Simulation summary

[r²SCAN] orthorhombic Y3ReC3 in #63: plasma energy = 1.90 eV, rms electron group velocity at EF = 2.85 ×10⁵ m/s, resistivity–mean free path product (ρλ) = 41.6 ×10⁻¹⁶ Ω m², smallest principal plasma frequency = 1.84 eV, ħω_p (max) = 1.97 eV, ρλ along the most favorable axis = 38.2 ×10⁻¹⁶ Ω m²